## InGaZnO$_4$ in a low-density amorphous state at 4.75 g/cm³, In atom (bonded to 4 O; to 5 O without the defect; 2.44 Å from the defect) at an O vacancy holding two H (charge 0; as two H on metals; the missing O was bonded to 2 In and 1 Ga; nearest metals Ga at 1.7 Å, In at 2.0 Å, In at 2.4 Å, Ga at 3.3 Å and Zn at 3.8 Å)
r²SCAN results
remark: not checked against measurements; a learned potential made the glass; with the core hole its sign may differ
initial-state indium 1s core-electron binding energy minus its mean value in the film without defects: 0.39 eV
In 1s binding energy shift in the initial-state approximation, relative to the same atom without the defect: 0.52 eV